Calculated properties

At the transition-state theory on rev-vdW-DF2//r²SCAN+rVV10 level, the reaction C2F3O* → CF3* + CO* at a full inhibitor layer of CF3COOH (bound by CF3COOH → C2OF3* + O* + ½ H2; 3.4 per nm²) on W (110), bare (simulation cell cross-section 1.48 nm²) (remark: r2SCAN+rVV10 missed its lab check on layers' densities and losses; the products may lie far above their lowest places) shows a log10 of the reverse rate constant in s⁻¹ (250 °C) of 7.2.
At the transition-state theory on rev-vdW-DF2//r²SCAN+rVV10 level, the reaction [C2H2N3]* + MoO2Cl2 → Cl* + [C2H2N3]MoO2Cl* at a full inhibitor layer of 1,2,4-triazole (bound by triazole → C2H2N3* + ½ H2; 5.6 per nm²), less one molecule per cell, on bare (100) face of TiN (A = 1.78 nm², P = 10 Pa) (remark: not checked against measurements; in the adsorbed product the ligand only bridges to the surface; with estimated vibrations) shows a log10 of the reverse rate constant in s⁻¹ (400 °C) of -1.0.